First-principles data

formula & space group & case & theory & remark & result \\
\hline
TaPdS2 & No. 166 & fixed VPdS2 cell & DFT (PBEsol) & - & resistivity times mean free path, ρλ (in the basal plane) 14.67 10⁻¹⁶ Ω m²; resistivity times mean free path, ρλ (along c) 43.21 10⁻¹⁶ Ω m² \\
Zn2Sn2AsBiSb2 & No. 5 & - & DFT (LDA) & - & volume 29 Å³/atom \\
SrCaS2 & R-3m & +2% biaxial strain in the (10-10) plane & DFT (PBEsol) & - & energy relative to the unstrained cell 6.519 meV/atom; mean in-plane stress, positive in tension 2.106 GPa \\
Nb3Pt4 & No. 139 & - & DFT (r2SCAN) & - & volume 17 Å³/atom \\
Ti2C & Pbcn & - & WC & - & density of states within about 0.4 eV of the Fermi level 0.799 states/eV per atom \\
Rb2Li2SiO4 & No. 12 & - & DFT (LDA) & - & calculated band gap 3.5 eV \\
InGa3AlSb5 & No. 160 & - & DFT (PBEsol) & without LO-TO splitting & highest zone-center phonon frequency 315 cm-1 \\
RbCuS & No. 194 & - & vdW-DF-cx & - & lowest optical phonon at the zone centre (negative if imaginary) 67.72 cm⁻¹ \\